DFT results

PW91 run on Sn2TaSc (Pmn2_1) (remark: doubtful: it includes the strain energy of another functional's geometry) finished: formation energy from the elements = -0.1 eV/atom